Simulation summary

At the r²SCAN molecular dynamics level, one impact of a neutral 15 eV Ar atom on amorphous SiO$_{2}$ with 1.4 free OH groups per nm² (incident along the normal, aimed at a point 0.1 Å from the highest Si atom, on a line that passes 1.28 Å from O at the top and 1.96 Å from H 0.1 Å above the top, slab at 0 K, depths below the host's highest atom, negative above it) (remark: one trajectory, not a mean; a learned potential made the glass) shows a ΔPE at 1.3 fs of -0.02 eV, a ΔPE at 8.8 fs of 0.11 eV, a ΔPE at 16.3 fs of 1.13 eV, a ΔPE at 25.3 fs of 4.33 eV, a ΔPE at 35.8 fs of 7.45 eV and a ΔPE at 40.3 fs of 7.95 eV.
At the optB88-vdW//rev-vdW-DF2 level, the surface reaction Mo(C$_{2}$H$_{5}$)Cl$_{3}$_ads → Mo(C$_{2}$H$_{4}$)Cl$_{3}$_ads + H_ads on single-crystal Mo(110) (remark: this method puts whole depositions too far uphill; a bond is so stretched that an adsorbate may be little more than its pieces) shows a reaction energy relative to isolated adsorbed species, without coadsorbate interactions of -0.73 eV.
At the LAK on r²SCAN geometries level, aluminum-doped germanium (Fd-3m) with a substitutional dopant concentration of 6.8×10²⁰ cm⁻³ (1.56 at.%) (periodically repeated neutral dopants, lattice constants fixed at the undoped r2SCAN values, no SOC, L-point conduction band edge) (remark: the same calculation in HSE06 missed its lab check) shows a rigid-band blue shift of the absorption edge of the undoped host at the same hole density of 0.589 eV, a rigid-band m*$_{opt}$ of the dopant-free host at matched hole concentration of 0.296 m₀ and a bare plasma frequency ω$_{p}$ of the pristine host under rigid-band p-type doping to the same carrier density of 1.78 eV.
At the LAK on r²SCAN geometries level, a Zn atom (bonded to 4 O; 3.23 Å from the defect) at interstitial H (charge -1; as a hydroxyl; nearest metals Zn at 2.3 Å, Zn at 2.4 Å, In at 2.7 Å, Zn at 2.7 Å and Zn at 2.8 Å) in non-crystalline In-Zn oxide of metal composition In:Zn = 1:3 (remark: such values missed their lab check; a learned potential made the glass; it may ionize in a larger cell; metals trap two of the electrons, and in HSE06 such forms are almost never as stable as charge +1) shows a ⁶⁷Zn C_Q of 18.5 MHz.
According to RPBE at r²SCAN's lattice, a niobium-for-zirconium substitution next to a nitrogen-for-oxygen substitution in baddeleyite (ZrO$_{2}$) (net charge 0, oxygen site of coordination number 4, defect symmetry C1) has a N-Nb bond distance at the defect site of 1.954 angstrom.
According to ωB97M-V//ωB97X-D3(BJ), the reactant complex of the gas-phase protolysis WH2Cp2 + CH3OH → WH2(CH3O)Cp + CpH (S = 0) (remark: not checked against measurements) has a relative enthalpy at 298 K (vs. separated reactants) of -30.0 kJ/mol.
At the HSE06 on r²SCAN geometries level, an O atom (bonded to 2 In, 1 Ga and 1 Zn; 3.52 Å from the defect) at an O vacancy (charge 0; the missing O was bonded to 1 In, 1 Ga and 1 Zn; nearest metals In at 1.4 Å, Zn at 1.9 Å, Zn at 2.7 Å, Ga at 3.1 Å and In at 3.4 Å) in amorphous phase of In-Ga-Zn-O with 4:2:3 cation stoichiometry (remark: such values missed their lab check; a learned potential made the glass; the sign means little, as η is near 1) shows a ¹⁷O quadrupolar coupling constant C_Q of 3.35 MHz.
According to DLPNO-CCSD(T)/CBS//B3LYP-D4 plus ωB97M-V/SMD solvation, HF$_{2}$⁻ attack on cluster-modeled low-k organosilicate (Si(OH)$_{3}$-CH$_{3}$) in water with Si-C bond rupture (with 3 extra explicit water molecules and 1 M etchant, via an associative route) (remark: this method missed its lab check; B3LYP-D4 and ωB97M-V disagree, so the saddle may be misplaced) has a largest free energy barrier at 25 °C measured from the reactants or any preceding minimum of 155.6 kJ/mol and a log10 of the pseudo-first-order Eyring rate constant per bond in s⁻¹ at 25 °C and 1 mol/L etchant of -14.5.